Crystal, Symmetry, System, Method, Remark, Result
BaCu4As2, R-3m, -, r2SCAN meta-GGA, -, density 7.18 g/cm³; cohesive energy 3.73 eV/atom; states at Fermi level 0.223 per eV per atom
Li4 S4 Si1, No. 62, -, HSE06 hybrid DFT, -, calculated least direct gap 4.39 eV
Mo3 Na1 O10 Rb1, No. 62, -, r2SCAN meta-GGA, without LO-TO splitting, top optical phonon 995 cm-1
Cs2 Ge1 O1 Se2, No. 12, -, HSE06 hybrid DFT, -, calculated least direct gap 3.38 eV
Na3Y(BO3)2, P212121, -, GGA-PBEsol, -, "mean linear thermal expansion at 300 K in the full quasi-harmonic approximation by PBEsol 9.0 10⁻⁶/K; share of the positive part of the expansion at 300 K that modes with a negative Grüneisen parameter cancel, by PBEsol 23 %"
CaI2·2H2O, No. 12, -, rev-vdW-DF2, -, density 3.05 g/cm³; energy above competing phases -2 meV/atom
Ag1 Nb1 Rb2 Te4, No. 70, -, r2SCAN+rVV10, -, energy of formation -0.77 eV/atom
Br2 Pt2 Te1, No. 119, "temperature: 300, carriers: electrons, doping: 19", AMSET in r2SCAN with spin-orbit coupling, -, Seebeck coefficient with 10¹⁹ electrons per cm³ at 300 K by AMSET -291 μV/K